First-principles data

Ta2Mo2C3 (space group C2/m), (101) face by r2SCAN → surface energy σ 2.05 J/m^2
aluminum telluride (space group Cc), (11-2) face by r2SCAN+rVV10 → surface energy σ 0.51 J/m^2
pentacopper silicide (space group P-62m), (11-21) face by r2SCAN → surface energy σ 1.48 J/m^2
MoPd7 (space group Fm-3m), (110) face by r2SCAN → surface energy σ 1.80 J/m^2
TlSe-type thallium indium disulfide, (110) face by r2SCAN (remark: may be polar) → surface energy σ 0.67 J/m^2
HfTaFe4 (space group P-3m1), (20-21) face by r2SCAN+rVV10 → surface energy σ 3.04 J/m^2
NaAgGa2O4 (space group I-4), (112) face by r2SCAN → surface energy σ 1.27 J/m^2
lithium tantalate (space group Pnma), (001) face by r2SCAN → surface energy σ 0.99 J/m^2
LaNb2Ge2 (space group I4/mmm), (105) surface by PBEsol → surface energy σ 1.76 J/m^2
Ti3MnCo4 (space group Im-3m), (110) face by r2SCAN → surface energy σ 2.40 J/m^2
Fe13Ir3 (space group P4/mmm), (201) face by r2SCAN → surface energy σ 2.67 J/m^2
Sc2Co3Ga5 (space group Ibam), (110) face by r2SCAN → surface energy σ 1.52 J/m^2
Ta2Ga3Al3 (space group P-4m2), (112) face by r2SCAN → surface energy σ 1.61 J/m^2
TmCoGe2 (space group Cmcm), (001) surface, no spin by r2SCAN → surface energy σ 1.20 J/m^2
CuPdSbS3 (space group P212121), (100) surface by r2SCAN+rVV10 → surface energy σ 0.62 J/m^2
neodymium hexaboride (space group Pm-3m), (110) face by r2SCAN → surface energy σ 1.84 J/m^2
NiPdTe (space group Pnma), (111) surface, no spin by r2SCAN → surface energy σ 0.79 J/m^2
Y12Ni6Cd (space group Im-3), (110) face by r2SCAN → surface energy σ 1.12 J/m^2
Al2SiTe (space group I-42d), (101) face by r2SCAN (remark: may be polar) → surface energy σ 0.82 J/m^2
In2AlN3 (space group Cmc21), (110) surface by PBEsol → surface energy σ 1.69 J/m^2
TaMo (space group Cmmm), (001) surface by r2SCAN → surface energy σ 2.93 J/m^2
YZr2N3 (space group I4/mmm), (110) face by r2SCAN → surface energy σ 1.34 J/m^2
Zr4N5 (space group I4/m), (001) surface by r2SCAN → surface energy σ 1.26 J/m^2
Sc3PbO (space group Pm-3m), (100) face by r2SCAN+rVV10 → surface energy σ 1.09 J/m^2